{"compound": "α-cristobalite SiO₂(101) surface with a single-silanol density of 4.9 nm⁻²", "system": "reaction O-Co(iPr-amd)* + H2O + H2O → O-Co(OH)* + HiPr-amd + H2O (co-reactant's ligand exchange; following O-H* + Co(iPr-amd)2 → O-Co(iPr-amd)* + HiPr-amd; the grafted Co is bonded to one O and one OH of the surface; iPr-amd = N,N'-diisopropylacetamidinato), 1.63 nm² surface cell", "method": "RPBE//r²SCAN+rVV10", "remark": "r2SCAN+rVV10 missed its lab check on barriers; the reference surface isn't in its lowest form; the reference surface relaxed to a lower form", "activation energy from the adsorbed state [eV]": 0.29, "ETS relative to separated reactants [eV]": -0.23, "backward barrier from the adsorbed products [eV]": 0.39, "overall energy barrier including desorption (largest rise from any state to a later one) [eV]": 0.54}
{"compound": "Ge(100)-(2×1):H, one H per surface dimer atom", "system": "reaction Ge-H* + WF6 → Ge-F* + WHF5 (ligand's swap with surface hydrogen), 1.28 nm² surface cell", "method": "rev-vdW-DF2//r²SCAN+rVV10", "remark": "not checked against measurements; a higher saddle may lie on the way", "activation energy from the adsorbed state [eV]": 0.97, "ETS relative to separated reactants [eV]": 0.67, "backward barrier from the adsorbed products [eV]": 0.13, "overall energy barrier including desorption (largest rise from any state to a later one) [eV]": 1.51}
{"compound": "Si(110), with one H on each top Si atom", "system": "etch step (*Si)(*SiH)2Si(CH3) + HF(g) → (*Si)(*SiH)SiF(CH3) + *SiH2 (HF breaking the Si-Si chain bond), 1.25 nm² cell", "method": "RPBE//r²SCAN+rVV10", "remark": "r2SCAN+rVV10 missed its lab check on barriers", "activation energy from the adsorbed state [eV]": 2.17, "TS energy relative to isolated reactants [eV]": 2.15, "reverse activation barrier [eV]": 1.35}